* VO2 (space group P21/c, monoclinic): r2SCAN+U fit to orders, Monte Carlo TC (energy-mapping method) 138 K
* KPdCrF6 (space group F-43m, cubic), transition: Curie: r2SCAN+U fit to orders, Monte Carlo TC (energy-mapping method) 159 K
* K2CrCl4 (space group Cmce): r2SCAN+rVV10 fit to orders, Monte Carlo TC (energy-mapping method) 235 K
* SrAg2MnV2O8 (space group C2/c): r2SCAN+U fit to orders, Monte Carlo TC (energy-mapping method) 5 K
* Cs2Co2O5 (space group P63, hexagonal), transition: Curie: r2SCAN+U fit to orders, Monte Carlo TC (energy-mapping method) 685 K
* NiMnAc2O6 (space group Fm-3m, cubic), transition: Curie: r2SCAN+U fit to orders, Monte Carlo TC (energy-mapping method) 348 K
* CoVO3 (space group Cmcm, orthorhombic), transition: Curie: r2SCAN+U fit to orders, Monte Carlo TC (energy-mapping method) 60 K
* CrMoI6 (space group R3, rhombohedral): r2SCAN+rVV10 fit to orders, Monte Carlo TC (energy-mapping method) 82 K
* CsCr2F6 (space group Imma): r2SCAN+U fit to orders, Monte Carlo TC (energy-mapping method) 44 K
* Fe2F5 (space group C2, monoclinic), transition: Curie: r2SCAN+U fit to orders, Monte Carlo TC (energy-mapping method) 67 K
* VI2 (space group Pnma, orthorhombic), transition: Curie: r2SCAN+rVV10 fit to orders, Monte Carlo TC (energy-mapping method) 55 K
* CrNbVO6 (space group P42nm, tetragonal), transition: Curie: r2SCAN fit to orders, Monte Carlo TC (energy-mapping method) 131 K